| crystal | system | theory | remark | result |
|---|---|---|---|---|
| gaseous TeMePh | name: methyl(phenyl)tellurium | CCSD(T)//ωB97X-D3(BJ) | not checked against measurements; the ion is at best metastable | adiabatic electron affinity for forming the anion as weakly bound fragments 0.05 eV; anion vertical detachment energy (anion consists of loosely bound fragments) 2.18 eV |
| gaseous Cu(NH3) | name: amminecopper | B2GP-PLYP-D3(BJ)//ωB97X-D3(BJ) | not checked against measurements | adiabatic electron affinity for forming the anion as weakly bound fragments 0.77 eV; anion vertical detachment energy (anion consists of loosely bound fragments) 1.29 eV |
| gaseous Zr(NHMe)(NMe2)3 | name: tris(dimethylamido)(methylamido)zirconium | B2GP-PLYP-D3(BJ)//ωB97X-D3(BJ) | not checked against measurements; the ion is at best metastable | AEA -0.51 eV; vertical electron detachment energy of the anion 0.28 eV |
| gaseous ZrO2 | name: zirconium dioxide | B2GP-PLYP-D3(BJ)//ωB97X-D3(BJ) | this method's mean absolute error is over its lab check's limit | AEA 1.59 eV |
| gaseous Zr(OMe)3(OSiMe3) | name: trimethoxo(trimethylsiloxo)zirconium | PBE0-D3(BJ)//ωB97X-D3(BJ) | not checked against measurements; the ion is at best metastable | AEA -0.35 eV; vertical electron detachment energy of the anion 1.00 eV |
| gaseous SiF3(iPr-amd) | name: (N,N'-diisopropylacetamidinato)trifluorosilane | PBE0-D3(BJ)//ωB97X-D3(BJ) | not checked against measurements; the ion is at best metastable; a dipole-bound anion wouldn't show in this basis | AEA 0.00 eV |
| gaseous V(NCO)3 | name: tris(isocyanato)vanadium | ωB97M-V//ωB97X-D3(BJ) | not checked against measurements; a structure keeps a stray imaginary mode | AEA 3.12 eV |
| gaseous W(CO)5(CNMe) | name: pentacarbonyl(methyl isocyanide)tungsten | B2GP-PLYP-D3(BJ)//ωB97X-D3(BJ) | not checked against measurements | adiabatic electron affinity for forming the anion as weakly bound fragments 0.21 eV; anion vertical detachment energy (anion consists of loosely bound fragments) 2.68 eV |
| gaseous Se(tBu)2 | name: bis(tert-butyl)selenium | B2GP-PLYP-D3(BJ)//ωB97X-D3(BJ) | not checked against measurements; the ion is at best metastable | adiabatic electron affinity for forming the anion as weakly bound fragments -0.25 eV; anion vertical detachment energy (anion consists of loosely bound fragments) 2.07 eV |
| gaseous LaH(OiPr) | name: hydrido(isopropoxo)lanthanum | ωB97M-V//ωB97X-D3(BJ) | not checked against measurements | AEA 0.66 eV |
| gaseous Hf(vinyl)(NMe2)3 | name: tris(dimethylamido)(vinyl)hafnium | r2SCAN-D4//ωB97X-D3(BJ) | not checked against measurements; the ion is at best metastable | AEA -0.15 eV; vertical electron detachment energy of the anion 0.42 eV |
| gaseous SiH2(PH3) | name: dihydrido(phosphine)silicon | PBE0-D3(BJ)//ωB97X-D3(BJ) | not checked against measurements | adiabatic electron affinity for forming the anion as weakly bound fragments 0.23 eV; anion vertical detachment energy (anion consists of loosely bound fragments) 1.36 eV |
| gaseous SbH(iPr)2 | name: hydridodiisopropylantimony | PBE0-D3(BJ)//ωB97X-D3(BJ) | not checked against measurements; the ion is at best metastable | AEA -0.60 eV; vertical electron detachment energy of the anion 0.41 eV |
| gaseous W(O)Et3 | name: triethyloxotungsten | ωB97M-V//ωB97X-D3(BJ) | not checked against measurements | AEA 0.92 eV |
| gaseous CoCl2(AsH3) | name: (arsine)dichlorocobalt | PBE0-D3(BJ)//ωB97X-D3(BJ) | not checked against measurements | adiabatic electron affinity for forming the anion as weakly bound fragments 1.99 eV; anion vertical detachment energy (anion consists of loosely bound fragments) 2.66 eV |
| gaseous MoCl2(NCMe) | name: (acetonitrile)dichloromolybdenum | CCSD(T)//ωB97X-D3(BJ) | not checked against measurements; a ground state's spin is unsure; the ion may have a lower form | AEA 1.76 eV |